Simulation summary

At the r2SCAN+rVV10 level, amorphous La95Sc5 oxynitride with 19% N (remark: a learned potential made the glass; this method failed its lab check; its conductivities tend to be low) shows a Allen-Feldman thermal conductivity at 300 K of 0.691 W/(m K) and a thermal diffusivity at 300 K of 0.352 mm²/s.
At the r2SCAN+rVV10 level, amorphous Ge35As33Te32 (remark: a learned potential made the glass; this method failed its lab check; its conductivities tend to be low) shows a Allen-Feldman thermal conductivity at 300 K of 0.167 W/(m K) and a thermal diffusivity at 300 K of 0.120 mm²/s.
According to r2SCAN+rVV10, glassy Se0.69Te0.21Sb0.1 (remark: a learned potential made the glass; this method failed its lab check; its conductivities tend to be low) has a Allen-Feldman thermal conductivity at 300 K of 0.141 W/(m K) and a thermal diffusivity at 300 K of 0.112 mm²/s.
At the r2SCAN+rVV10 level, glassy La0.4Sr0.36Zr0.24O1.44 (remark: a learned potential made the glass; this method failed its lab check; its conductivities tend to be low) shows a Allen-Feldman thermal conductivity at 300 K of 0.724 W/(m K) and a thermal diffusivity at 300 K of 0.345 mm²/s.
At the r2SCAN+rVV10 level, glassy In0.73Al0.13Sn0.08Ga0.06O1.54 (remark: a learned potential made the glass; this method failed its lab check; its conductivities tend to be low) shows a Allen-Feldman thermal conductivity at 300 K of 0.774 W/(m K) and a thermal diffusivity at 300 K of 0.312 mm²/s.
According to r2SCAN+rVV10, glassy SnZnOx (Sn:Zn = 68:32) (remark: a learned potential made the glass; this method failed its lab check; its conductivities tend to be low) has a Allen-Feldman thermal conductivity at 300 K of 0.790 W/(m K) and a thermal diffusivity at 300 K of 0.315 mm²/s.
At the r2SCAN+rVV10 level, glassy silicon aluminum oxynitride (Si0.76Al0.24O1.414N0.31) (remark: a learned potential made the glass; this method failed its lab check; its conductivities tend to be low) shows a Allen-Feldman thermal conductivity at 300 K of 1.02 W/(m K) and a thermal diffusivity at 300 K of 0.539 mm²/s.
At the r2SCAN+rVV10 level, amorphous Sb17Ge15Te47S21 (remark: a learned potential made the glass; this method failed its lab check; its conductivities tend to be low) shows a Allen-Feldman thermal conductivity at 300 K of 0.133 W/(m K) and a thermal diffusivity at 300 K of 0.111 mm²/s.